When interstitial O near the interface of SiO2 on 4H-SiC(11-20) (0.0 Å into the amorphous SiO2 from interface 1, bonded to 3 Si at charge +2, bonded to 2 Si at charge -2) is calculated with DFT-HSE06 (remark: one site in one model; a metastable level; includes a wider rearrangement of the stack; the defect moves or rebonds away from this site; its depth differs with its charge; this method missed its lab check; includes rebonding), the vertical transition level for charge +1 to 0 above the VBM of 4H-SiC is 3.30 eV, the ionic relaxation energy in charge state 0 after a vertical transition from charge state +1 is 2.59 eV and the configuration-coordinate difference ΔQ between the +1 and 0 charge states is 13.1 amu^½ Å. When a Mo interstitial (Mo(i)) in hexagonal gallium nitride (S = 1/2 center, net charge +1, symmetry ~C3v) is calculated with r2SCAN on HSE06 geometries, the total spin population on the Ga atoms is 0.04 electrons, the total spin population on the Mo atoms is 0.77 electrons and the total spin population on the N atoms is 0.19 electrons. When the reaction Ge-H* + SiH(NMe2)3 → Ge-NMe2* + SiH2(NMe2)2 (ligand's swap with surface hydrogen) on Ge(100)-(2×1), with one H on each dimer atom (1.28 nm² cell) is calculated with r2SCAN+rVV10, the ZPE(TS) − ZPE(adsorbed state) is 0.03 eV, the zero-point energy correction to the transition-state energy relative to the separated reactants is 0.04 eV, the ΔZPE_ads before reaction is 0.01 eV and the ΔZPE of reaction (separated reactants → separated products) is 0.00 eV. We ran DFT-PBEsol on Sr- and Ta-codoped o-Hf0.5Zr0.5O2 (Pca2₁), Sr at 3.12% and Ta at 6.25% of the cation sublattice (zero external stress, random alloy modelled by one Zr15Hf14Ta2SrO64 SQS) and found that its one third of the trace of the static dielectric tensor at fixed strain is 25.1, its static dielectric constant for E ∥ a (long axis), clamped cell is 22.1, its ε22^S (static) is 27.9 and its static relative permittivity εr along the polar c-axis at constant strain is 25.2. We ran optB88-vdW on rev-vdW-DF2 geometries on an ordered monolayer of the carboxylic acid C7H5F9O2 (R-COOH → RCOO* + ½ H2, R = 1H,1H,2H,2H-perfluorohexyl) on clean Rh(111) (grafting density 2.68 molecules/nm², 1 per simulation cell) (remark: not checked against measurements; noisy by about 0.05 eV) and found that its surface work function prior to functionalisation is 5.46 eV. We ran DFT-HSE06 on Cu on B's site in cubic BN (charge +1, spin 3/2, about Td symmetry, nucleus: Cu with 4 N at 1.80 Å, part of the defect and with the most spin) (remark: transition-metal guests' couplings missed their lab check; the orbital term is left out, and may be large) and found that its axial hyperfine parameter b of copper-63 (A∥ = a_iso + 2b) is 0.00 MHz. We ran HSE06 on r2SCAN geometries on an O atom (bonded to 3 Ga; 3.74 Å from the defect) at an O vacancy (charge 0; the missing O was bonded to 3 In and 1 Ga; nearest metals Ga at 1.6 Å, In at 1.8 Å, In at 2.6 Å, In at 2.7 Å and Ga at 3.2 Å) in amorphous 1:4:1 indium-gallium-zinc oxide (remark: such values missed their lab check; a learned potential made the glass) and found that its oxygen-17 quadrupolar coupling C_Q is 4.22 MHz. We ran DFT-r2SCAN on Pca2₁ ZrO2 with 6.25% Sr on cation sites, compensated by vacancies on 3.12% of O sites (ε = +2% (biaxial), (001) film, Zr30Sr2O62 SQS supercell, uniform P reversal, oxygen moving across the cation planes via a Pbcm structure) (remark: the same calculation in r2SCAN+rVV10 missed its lab check; real films switch at far lower fields) and found that its intrinsic Ec from the steepest slope of the path (forward) is 15.7 MV/cm and its intrinsic coercive field for backward switching, from the steepest slope of the energy path is 15.7 MV/cm. When a Ca–Si defect pair (Ca(Ga)–Si(Ga)) in monoclinic gallium oxide (charge 0, at a 6-fold site of Ga and a 4-fold site of Ga, C1 symmetry, local vibrational mode: the 2nd highest of 4) is calculated with HSE06 at r2SCAN's lattice (remark: its lab check passed, but had no case like this), the harmonic frequency is 906 cm⁻¹. When the reactant complex of the gas-phase protolysis In(NH2)2Cl + NH3 → In(NH2)3 + HCl (singlet) is calculated with PBE0-D3(BJ)//ωB97X-D3(BJ) (remark: not checked against measurements), the ΔH(298 K) relative to separated reactants is -86.3 kJ mol⁻¹. We ran PBEsol ΔSCF on r2SCAN+rVV10 geometries on a C atom (in C7H12NOZr; bonded to 3 H and N; one of 2 alike) of the adsorbed product of the step O-Zr(C5H5)(NMe2)2* + H2O → O-Zr(C5H5)(NMe2)(OH)* + HNMe2 (earlier: ZrCp(NMe2)3 binds at O-H and loses NMe2 as HNMe2) on amorphous InGaZnO4 bearing 6.9 OH groups per square nanometer (adsorbate coverage of 0.86 per nm²) (remark: its lab check passed, but had no case like this; one small patch, and a learned potential made the glass; the surface is metastable, as it has a lower form; the product may have lower forms) and found that its C 1s binding energy (referenced to the vacuum level of the adsorbate-free surface, calibrated to one measured line) is 290.21 eV. When a C–Ti defect pair (C(O)–Ti(Zr)) in monoclinic zirconia (charge +1, spin 1/2, on the O site with 3 Zr at a mean 2.09 Å, about C1 symmetry, nucleus: Zr with 6 O at 2.04 to 2.28 Å and 1 C at 2.69 Å, 2.69 Å from the atom with the most spin) is calculated with DD-PBE0 on HSE06 geometries (remark: this charge is never the stable one), the atomic spin population (Voronoi partitioning) is 0.019 electrons. We ran ωB97M-V//ωB97X-D3(BJ) on the gas-phase reaction PtHCl(CO)2 + H2 → PtH2(CO)2 + HCl (remark: this method missed its lab check on transition metals' reaction enthalpies) and found that its enthalpy of reaction at 298 K is 29.4 kJ mol⁻¹, its Gibbs free energy of reaction at 100 °C and 1 bar is 21.1 kJ mol⁻¹, its Gibbs free energy of reaction at 200 °C and 1 bar is 18.8 kJ mol⁻¹, its Gibbs free energy of reaction at 300 °C and 1 bar is 16.6 kJ mol⁻¹ and its Gibbs free energy of reaction at 400 °C and 1 bar is 14.5 kJ mol⁻¹. We ran G0W0@ωB97X-D3(BJ)//ωB97X-D3(BJ) on gaseous SF2Cl (name: chlorodifluorosulfur) (remark: not checked against measurements) and found that its EB of occupied level 13 (numbered from the HOMO, degenerate levels grouped) is 19.3 eV, its EB of occupied level 14 (numbered from the HOMO, degenerate levels grouped) is 23.8 eV, its EB of occupied level 15 (numbered from the HOMO, degenerate levels grouped) is 26.4 eV, its EB of occupied level 16 (numbered from the HOMO, degenerate levels grouped) is 37.5 eV and its EB of occupied level 17 (numbered from the HOMO, degenerate levels grouped) is 39.8 eV. When an O atom (neighbours Ga at 1.87 Å (which has 4 O), Ga at 1.89 Å (4 O), Zn at 2.08 Å (4 O), Zn at 2.10 Å (4 O)) in non-crystalline Ga-Zn oxide of metal composition Ga:Zn = 1:2 (pristine structure from quench run 7, 1 eV line broadening, absolute energy scale set by the measured peak of ZnO) is calculated with r2SCAN with a full core hole (remark: such values missed their lab check; a learned potential made the glass), the oxygen K-edge XAS onset (0.25 Mb cross-section threshold) is 533.12 eV, the O K-edge XAS intensity-weighted average energy (IWAE, 528–548 eV) is 538.70 eV, the O K-edge NEXAFS peak position (1st of 3) is 535.4 eV, the position of the 2nd of 3 oxygen K-edge absorption peaks is 537.0 eV and the O K-edge XAS peak energy E_peak (3rd of 3) is 545.3 eV. We ran rev-vdW-DF2 on SiHCl2 on Ru/Si-terminated RuSi(110) (CsCl type) with 12.3 F/nm² precoverage (supercell area of 0.97 nm²) (remark: the surface itself rearranges; the layer rearranges into a lower form than its reference; an adsorbed state may be short-lived; the layer has a lower arrangement that the search missed; may include a further rebuilding of the surface) and found that its shortest adsorbate-to-substrate Si–Ru bond distance is 2.44 Å, its shortest adsorbate-surface Si-Si bond length is 2.84 Å, its shortest adsorbate-to-substrate H–Ru bond distance is 1.67 Å, its length of the longest Cl-Si bond within the adsorbed species is 2.12 Å and its d_Si–H of the adsorbed species is 1.78 Å. When O bound to the Si vacancy in molybdenum disilicide (I4/mmm, no. 139) is calculated with DFT-r2SCAN (remark: not checked against measurements), the log10 of the vacancy-to-host-atom ratio at which half of the oxygen is trapped at 100 °C is -29.2, the log10 of the vacancy-to-host-atom ratio at which half of the oxygen is trapped at 400 °C is -16.5 and the log10 of the vacancy-to-host-atom ratio at which half of the oxygen is trapped at 800 °C is -10.7. We ran PBEsol on HSE06 geometries on a Re dopant on a Ti site (Re(Ti)) in tetragonal strontium titanate (I4/mcm, no. 140) (charge 0, spin 3/2, about C4h symmetry, nucleus: Ti with 6 O at 1.93 to 1.96 Å, 3.92 Å from the atom with the most spin, mean of 6 alike) (remark: hardly checked against measurements for such a metal; much of the isotropic part may be the PAW potential's error; some of the distortion may be the host's own; the orbital term is left out, and may be large) and found that its ⁴⁷Ti Fermi contact term a_iso is 1.44 MHz. We ran DFT-HSE06 on a Ga–N defect pair (Ga(Hf)–N(O)) in HZO (Pc, no. 7) (polar orthorhombic phase, Hf and Zr in alternate (001) planes, charge +1, spin 1/2, on the O site with 2 Hf and 1 Zr at a mean 2.11 Å, about C1 symmetry, nucleus: Zr with 7 O at 2.04 to 2.31 Å, 3.08 Å from the atom with the most spin) (remark: the isotropic part lacks core polarization) and found that its anisotropic component (A∥ − A_iso)/2 of the ⁹¹Zr hyperfine tensor is -2.75 MHz. We ran r2SCAN+rVV10 on one N2 molecule in glassy SnO2 (at the bottleneck of one simulation cell, centered 1.64 Å from the nearest atom of the unperturbed glass, shortest guest–host contact N···O 2.26 Å) (remark: not checked against measurements; a learned potential made the glass; for the intact gas, which may also react with the glass; what the saddle joins is unconfirmed; the top is approximate, as no saddle converged) and found that its overall permeation barrier along the optimal minimum-energy path (MEP) through the glass, referenced to the isolated gas species is 3.58 eV, its diffusion activation energy ED (maximum along the most favourable pathway through the glass, measured from the most stable site) is 2.69 eV and its zero-point contribution to the permeation barrier is 0.07 eV. When the aqueous cleavage of the Si-O bond of Si(OH)F2-OSiH3 (a cluster model of SiO2) by acid hydrolysis with H3O⁺ (6 further explicit waters, etchant at 1 mol/L, associative path) is calculated with LC-ωPBE-D3(BJ)/SMD//B3LYP-D4 (remark: this method missed its lab check; probably too high, as the hydronium must stay beside the bond), the Gibbs free energy barrier at 25 °C (largest rise from the reactants or any preceding minimum) is 61.6 kJ mol⁻¹ and the decadic logarithm of the Eyring–Polanyi rate per bond in s⁻¹ at 25 °C with etchant at 1 mol dm⁻³ is 2.0. We ran r2SCAN+rVV10 on the etch step (*N)2(*NH)SiF + HF(g) + HF(g) → (*N)(*NH)SiF2 + *NH + HF(g) (HF breaking the Si-N back bond (to *N), with a second HF as the proton's relay) on F/NH-terminated a-Si3N4 (4.3 F/nm², 4.3 NH/nm²) (site: Si, initial bonds: F 1.59 Å, N 1.69 Å, N 1.80 Å, N 1.84 Å, bond broken: 1.80 Å, cell area: 1.16 nm²) (remark: a ligand bridges two atoms, which the equation doesn't show; its edge-sharing tetrahedra may be unusually reactive; one patch of a glass that a learned potential made; one site of one small amorphous model; the surface is metastable, as it has a lower form) and found that its final-state length of the newly formed Si–F bond is 1.64 Å and its final-state length of the newly formed N–H bond is 1.02 Å. We ran harmonic transition-state theory on rev-vdW-DF2 on the reaction Ru(cymene)(chd)* → Ru(chd)* + cymene* on Ru(10-15) precovered with 5.9 NH per nm² (1.69 nm² cell, chd: 1,3-cyclohexadiene, cymene: p-cymene) (remark: this method missed its lab check on clean surfaces' barriers; the layer rearranges into a higher form than its reference, and a lower one may exist; an adsorbate's ring lies on the surface, and has nearly left its metal; an adsorbed state may be short-lived; the barrier may be far too high, as the path may not begin at the reactant's lowest pose; the search may have missed a lower arrangement of the layer; may be too fast, as any rise to the separated fragments isn't counted) and found that its log₁₀ of the forward rate constant kf (s⁻¹) at 200 °C is 0.6, its log₁₀ of the forward rate constant kf (s⁻¹) at 300 °C is 2.8 and its log₁₀ of the forward rate constant kf (s⁻¹) at 400 °C is 4.3. When the transition state of the gas-phase ligand exchange Ru(CH2CHCH2)2(cod) + SiH3N(CH3)2 → Ru(CH2CHCH2)(N(CH3)2)(cod) + SiH3CH2CHCH2 (singlet path; cod: 1,5-cyclooctadiene) is calculated with ωB97X-D3(BJ), the imaginary frequency magnitude is 169 cm⁻¹ and the net Hirshfeld charge on the first reactant moiety is 0.17 e.